Computed values

[r2SCAN] Sb substituting for Si at the coincidence interface of Si-terminated NiSi2(111) with Ti-terminated TiN(111), substituting for Si 2.6 Å from the interface plane, one solute atom per 0.88 nm², matched at 7:12 surface cells, rotated by 10.9°, TiN strained by -2.8% and -2.8% (remark: not checked against measurements; an idealized interface, with no sites tried inside the TiN): energy change on moving the solute from a substitutional site in bulk NiSi2 to the segregation site = -0.51 eV